Sr2CoRuO6 (space group C2/m) / r2SCAN+U / hole mass (along a) 1.5 m_e / hole mass (along b) 1.5 m_e / hole mass (normal to the ab plane) 39 m_e
strontium tellurite (SrTeO3) (space group P21/c) / r2SCAN / hole mass (along a) 2.8 m_e / hole mass (along b) 6.5 m_e / hole mass (normal to the ab plane) 12 m_e